Calculated properties

cubic GaP (space group F-43m, cubic), Sn_P at the ISF on the (111) plane, net charge -1 e by PBEsol on rescaled r2SCAN geometries (VASP) (remark: not checked against measurements; uncertain by about 0.005 eV from the potential step across the fault) => dopant segregation energy at the site closest to the fault plane, taken from the side of the polar fault with the lower dopant energy, negative values meaning segregation is favored -0.035 eV
aluminum substituting for a single nickel atom 0.7 Å beneath the nickel-terminated (100) surface of delta-Ni2Si, b < a < c setting, Al relaxes off-site by r2SCAN+rVV10 on rescaled rev-vdW-DF2 geometries (remark: the same calculation in rev-vdW-DF2 missed its lab check on pure metals; reference state: a host atom moved far off its site) => segregation energy E_seg with respect to the same type of site at a depth of 3.8 Å (negative if this site is favoured) -0.52 eV
cubic Ta (space group Im-3m, cubic), Ge substituting for Ta at the (112) coherent twin boundary, with an in-plane translation away from the ideal structure by r2SCAN meta-GGA (remark: not checked against measurements) => E_seg at the site nearest the fault plane, negative for binding -0.137 eV
RuAl (space group Pm-3m), Ti on Ru's site at the antiphase boundary on (112), with a shift of 1/2[11-1], after sliding sideways from the ideal structure by PBEsol on r2SCAN geometries (remark: not checked against measurements) => E_seg at the site nearest the fault plane, negative for binding -1.124 eV